Calculated properties

At the HISS level, the (10-11) surface of Nb6Cu7 (space group R-3m) (8.4 Å film) shows an electron work function of 3.8 eV. According to r2SCAN+D3(BJ), the (010) facet of orthorhombic Ti3Sn (10.4 Å film) has an electron work function of 4.0 eV. At the PBEsol level, a sheet of TiV2Se6 shows an electron work function of 5.2 eV. At the r2SCAN+SOC level, the (11-20) facet of Mo2 N4 Nb1 Ti1 (space group P-6m2, No. 187) (4.3 Å film) shows an electron work function of 3.7 eV. According to r²SCAN, the (101) facet of Nb2 Rh1 (space group I4/mcm, No. 140) (4.0 Å film) has an electron work function of 4.1 eV. According to HSE06, the (010) facet of Au3 Pd4 (space group Immm, No. 71) (9.9 Å film) has an electron work function of 5.2 eV. At the PBEsol level, the (100) facet of Co4 Cu1 Ni8 (space group C2/m, No. 12) (7.7 Å film) shows an electron work function of 4.5 eV. According to HSE06, the (10-10) surface of Hf2AlB6 (space group P6/mmm) (18.5 Å film) has an electron work function of 4.4 eV. According to HSE06, a (0001)-oriented slab of Cu1 Pd3 (about 9 Å thick, with Zn for the outermost Cu) has an electron work function of 4.9 eV. According to HSE06, the (101) facet of Ru1 V5 W4 (space group P4/mmm, No. 123) (8.9 Å film) has an electron work function of 3.8 eV. At the r²SCAN level, the (110) facet of Nb4 Ru5 Zn1 (space group P4/mmm, No. 123) (6.7 Å film) shows an electron work function of 4.6 eV. According to r²SCAN, the (110) facet of Ag1 Cu9 (space group P4/mmm, No. 123) (7.3 Å film) has an electron work function of 4.6 eV. According to r2SCAN+D3(BJ), the (311) facet of Po (space group Pm-3m, No. 221) (5.0 Å film) has an electron work function of 4.9 eV. According to r²SCAN, the (010) surface of V5Ge (space group Cmmm) (6.1 Å film) has an electron work function of 5.0 eV. At the PBEsol level, the (11-20) facet of Pd4 Sc1 Sn2 Y1 (space group R-3m, No. 166) (11.6 Å film) shows an electron work function of 3.8 eV. At the OFR2 level, the (001) facet of epsilon-Au3In (20.5 Å film) shows an electron work function of 4.6 eV. According to r2SCAN+rVV10, a (100)-oriented slab of B2 Ru1 (about 10 Å thick, with Ir for the outermost Ru) has an electron work function of 5.3 eV. According to PBEsol, the (11-20) facet of Co2 Ir1 Pt1 (space group R-3m, No. 166) (4.0 Å film) has an electron work function of 4.9 eV. According to HSEsol, the (110) facet of N5 Nb3 Ti2 (space group I4/mmm, No. 139) (8.6 Å film) has an electron work function of 2.9 eV. At the r²SCAN level, the (010) facet of Ga2 Mg1 Ru1 (space group P21/c, No. 14) (7.4 Å film) shows an electron work function of 4.5 eV. According to AM05, the (100) facet of Mo4 Sc3 (space group I4/mmm, No. 139) (6.3 Å film) has an electron work function of 3.0 eV. According to r²SCAN, the (010) facet of C2 Mo3 N2 Zr1 (space group C2/m, No. 12) (5.9 Å film) has an electron work function of 3.5 eV. At the r2SCAN+SOC level, the (10-10) surface of TiWP2 (space group P-3m1) (11.0 Å film) shows an electron work function of 4.6 eV. According to BEEF-vdW, the (100) facet of Ir2 La1 Mg4 (space group P42/mnm, No. 136) (4.2 Å film) has an electron work function of 3.7 eV.